Simulation summary

crystal  space group  system  theory  result
2H-YCuO2  P6_3/mmc  +0.8% uniaxial strain along [0001]  hybrid DFT (HSE06)  calculated direct band gap 4.093 eV; strain energy E_s 0.694 meV/atom; axial stress under uniaxial loading (tensile positive) 1.820 GPa
KH2N  P2_1/m  -  GW (G0W0@HSE06)  calculated direct band gap 5.444 eV